Calculated properties

Crystal; System; Functional; Remark; Result
the reaction Al(Me-amd)(C2H5)* → Al(C2H5)* + Me-amd* on Al/Ir-terminated IrAl(110); Me-amd: N,N'-dimethylacetamidinate; RPBE//rev-vdW-DF2; this method puts whole depositions too far uphill; reaction energy for separately adsorbed reactants and products -0.34 eV
the reaction Mo(CO)3* → Mo(CO)2* + CO* on Mo/N-terminated β-Mo2N(001); -; optB88-vdW//rev-vdW-DF2; "this method puts whole depositions too far uphill; the surface itself rearranges"; reaction energy for separately adsorbed reactants and products -0.58 eV
cleavage of iodine from surface-bound Al(C2H5)2I, with Al(C2H5)2 and I both staying adsorbed, on Al3Ti(110) terminated by aluminum; -; optB88-vdW//rev-vdW-DF2; this method puts whole depositions too far uphill; reaction energy for separately adsorbed reactants and products -0.12 eV
surface step N2H4* + O* → NH2NH* + OH* on the (10-11) face of ruthenium; -; RPBE//rev-vdW-DF2; not checked against measurements; reaction energy for separately adsorbed reactants and products -0.11 eV
reaction cyclo[C(CH2CH3)CH2CH2CHCH]* → EtCpH* + H* on Mo(110); EtCpH: 1-ethylcyclopentadiene; RPBE//rev-vdW-DF2; not checked against measurements; reaction energy for separately adsorbed reactants and products -0.52 eV
(001)-(2×1) surface of Si, clean away from the reaction site; reaction Cl* + H* → HCl(g) (recombinative desorption) at neighbouring atoms of two dimers in one row (Si-Cl and Si-H), 2.36 nm² cell; r2SCAN+rVV10; not checked against measurements; ΔE_rxn (separated products) 2.80 eV
amorphous SiO2 with 4.1 OH per nm²; "reaction O-H* + Hf(NMe2)4 → O-Hf(NMe2)3* + HNMe2 (Hf(NMe2)4 = tetrakis(dimethylamido)hafnium) at a full inhibitor layer of butyltrihydroxysilane (bound by Si(nBu)(OH)3 + H* → SiC4H11O2* + H2O; 2.8 per nm²), 1.45 nm² cell"; ωB97M-V//r2SCAN+rVV10; "not checked against measurements; one patch of a glass that a learned potential made; the separated products may be too high; the slab has a lower form"; ΔE, separated reactants → separated products -1.06 eV
Ta2O5 in the amorphous state; reaction Ta-O + H2 → Ta-H + H-O of one molecule with one Ta-O bond, at one 2.05 Å bond picked as typical, with the attacked Ta bonded to 6 O, and the leaving O to 3 Ta at angles of 108° and 124° to the bond; rev-vdW-DF2 on r2SCAN+rVV10 geometries; "the same calculation in r2SCAN+rVV10 missed its lab check on reaction energies; a learned potential made the glass; the search is unsure in glasses with a metal; reducing the cations instead may be far more favourable; the attacked bond doesn't fully break"; ΔEr with respect to the isolated gas molecule and the empty glass host (exothermic if < 0) 1.34 eV
PH2* dissociation to PH* + H* on the NiAl(110) surface exposing both Al and Ni; -; r2SCAN+rVV10//rev-vdW-DF2; not checked against measurements; reaction energy for separately adsorbed reactants and products -0.68 eV
the reaction SiClI2* → SiClI* + I* on Si-terminated tetragonal WSi2(112); -; optB88-vdW//rev-vdW-DF2; not checked against measurements; reaction energy for separately adsorbed reactants and products -0.45 eV
the reaction Me-amd* → CH3NC(CH2)NCH3* + H* on Si-terminated NiSi2(111); Me-amd: N,N'-dimethylacetamidinate; optB88-vdW//rev-vdW-DF2; not checked against measurements; reaction energy for separately adsorbed reactants and products 0.19 eV
splitting of SiHCH3* into CH3* and SiH* on the Mo3Si(110) surface with silicon as the outermost layer; -; RPBE//rev-vdW-DF2; not checked against measurements; reaction energy for separately adsorbed reactants and products 0.41 eV
otherwise clean silicon (001) surface with 2×1 periodicity and a single carbon atom immediately below the reaction site; "reaction PH2* → PH* + H* (decomposition of an adsorbed fragment; the group's H moves to a surface Si atom that is three or more bonds from its site, and its P atom bonds to a surface Si atom that is two bonds from its site) at the two atoms of one dimer (Si-PH2 and Si-H), 2.36 nm² cell"; RPBE//r2SCAN+rVV10; "not checked against measurements; the initial surface has a lower form"; "E_rxn -1.30 eV; ΔEr (product at best site found) -1.36 eV"
clean W(110) surface; reaction HBpin → B(pin)* + H* (HBpin = pinacolborane), 1.13 nm² cell; rev-vdW-DF2//r2SCAN+rVV10; not checked against measurements; reaction energy from the separated reactants to the adsorbed products -2.02 eV
formation of Al(CH3CH(CH2)CH3)3* and Cl* from Al(CH3CH(CH2)CH3)3Cl* on the Al-terminated (001) facet of θ-phase CuAl2; -; rev-vdW-DF2; this method puts whole depositions too far uphill; reaction energy for separately adsorbed reactants and products 0.08 eV
silicon-rich hydrogenated amorphous silicon nitride (SiN:H) with 13% H (modelled as Si52N56H16); reaction Si-Si + HF → Si-F + H-Si of one molecule with one Si-Si bond, at one 2.44 Å bond picked for a low product, with the attacked Si bonded to 3 N and 1 Si, and the leaving Si to 3 N and 1 Si at angles of 90°, 114° and 119° to the bond; PBE0-D3(BJ) on r2SCAN+rVV10 geometries; "the same calculation in r2SCAN+rVV10 missed its lab check on reaction energies; the glass is a bond-switching model"; ΔEr with respect to the isolated gas molecule and the empty glass host (exothermic if < 0) -1.59 eV